Computed values

Calculations on Se incorporated on the S sublattice (Se(S)) (next to 4 Mg) in ZnHgMg2S4 (space group No. 160) (25% Se) with DFT-HSE06 yield a computed largest spacing between adjacent energy levels near the Fermi level of 2.055 eV and a computed energy separation between the highest filled and lowest empty states of 2.055 eV.